Crystal, Case, Method, Remark, Result
a-InGaZnO4 model prepared by cooling at 3 K/ps, metal atom (of those within 4 Å) whose 1s level changes most at interstitial H (charge +1), HSE06 ΔSCF on r2SCAN geometries, not checked against measurements; a learned potential made the glass; most sites include a lasting rearrangement of the glass, 1σ spread of the Zn 2p core-level binding-energy shift over 6 sites where that atom is Zn 0.38 eV
"amorphous mixed oxide of indium, gallium and zinc in the atomic proportions 1:1:2", metal with a share of the trapped electrons at interstitial H (charge -1; with two electrons trapped on metals), LAK ΔSCF on r2SCAN geometries, not checked against measurements; a learned potential made the glass; some sites may ionize in a larger cell; some sites include a lasting rearrangement of the glass; most sites are probably less stable than at charge +1, 1σ spread of the Zn 2p core-level binding-energy shift over 8 sites where that atom is Zn 0.21 eV
non-crystalline Ga-Zn oxide of metal composition Ga:Zn = 1:2, nearest metal to an H on metal at interstitial H (charge -1), HSE06 ΔSCF on r2SCAN geometries, not checked against measurements; a learned potential made the glass; some sites include a lasting rearrangement of the glass; most sites probably have a lower form, 1σ spread of the Zn 2p core-level binding-energy shift over 6 sites where that atom is Zn 0.36 eV
"amorphous mixed oxide of indium, gallium and zinc in the atomic proportions 5:1:6", nearest metal to an H on metal at an O vacancy holding one H (charge +1), r2SCAN ΔSCF, not checked against measurements; a learned potential made the glass; some sites include a lasting rearrangement of the glass, 1σ spread of the Zn 2p core-level binding-energy shift over 4 sites where that atom is Zn 0.14 eV
"amorphous mixed oxide of indium, gallium and zinc in the atomic proportions 1:3:6", nearest metal to an H on metal at an O vacancy holding one H (charge -1; with two electrons trapped on metals), LAK ΔSCF on r2SCAN geometries, not checked against measurements; a learned potential made the glass; some sites may ionize in a larger cell; some sites include a lasting rearrangement of the glass; most sites are probably less stable than at charge +1, 1σ spread of the Zn 2p core-level binding-energy shift over 4 sites where that atom is Zn 0.16 eV
non-crystalline In-Zn oxide of metal composition In:Zn = 1:2, metal atom (of those within 4 Å) whose 1s level changes most at an O vacancy (charge +2), r2SCAN ΔSCF, not checked against measurements; a learned potential made the glass; some sites include a lasting rearrangement of the glass, 1σ spread of the Zn 2p core-level binding-energy shift over 4 sites where that atom is Zn 0.24 eV
amorphous In-Zn oxide (In:Zn = 1:3), nearest metal to an H on metal at interstitial H (charge -1), HSE06 ΔSCF on r2SCAN geometries, not checked against measurements; a learned potential made the glass; some sites include a lasting rearrangement of the glass; most sites probably have a lower form, 1σ spread of the Zn 2p core-level binding-energy shift over 15 sites where that atom is Zn 0.21 eV
"amorphous mixed oxide of indium, gallium and zinc in the atomic proportions 10:1:1", metal atom (of those within 4 Å) whose 1s level changes most at interstitial H (charge +1), HSE06 ΔSCF on r2SCAN geometries, not checked against measurements; a learned potential made the glass, 1σ spread of the Zn 2p core-level binding-energy shift over 5 sites where that atom is Zn 0.19 eV
non-crystalline In-Zn oxide of metal composition In:Zn = 1:1, metal atom (of those within 4 Å) whose 1s level changes most at an O vacancy (charge +2), r2SCAN ΔSCF, not checked against measurements; a learned potential made the glass; some sites include a lasting rearrangement of the glass, 1σ spread of the Zn 2p core-level binding-energy shift over 9 sites where that atom is Zn 0.32 eV
amorphous In-Ga-Zn oxide (In:Ga:Zn = 3:1:1), metal atom (of those within 4 Å) whose 1s level changes most at an O vacancy (charge +2), r2SCAN ΔSCF, not checked against measurements; a learned potential made the glass; some sites include a lasting rearrangement of the glass, 1σ spread of the Zn 2p core-level binding-energy shift over 5 sites where that atom is Zn 0.23 eV
"amorphous mixed oxide of indium, gallium and zinc in the atomic proportions 2:1:3", nearest metal to an H on metal at an O vacancy holding one H (charge -1; with two electrons trapped on metals), LAK ΔSCF on r2SCAN geometries, not checked against measurements; a learned potential made the glass; some sites may ionize in a larger cell; some sites include a lasting rearrangement of the glass; most sites are probably less stable than at charge +1, 1σ spread of the Zn 2p core-level binding-energy shift over 5 sites where that atom is Zn 0.27 eV
"amorphous mixed oxide of indium, gallium and zinc in the atomic proportions 4:2:3", nearest metal to an H on metal at an O vacancy holding one H (charge -1; with two electrons trapped on metals), LAK ΔSCF on r2SCAN geometries, not checked against measurements; a learned potential made the glass; most sites may ionize in a larger cell; most sites are probably less stable than at charge +1, 1σ spread of the Zn 2p core-level binding-energy shift over 5 sites where that atom is Zn 0.21 eV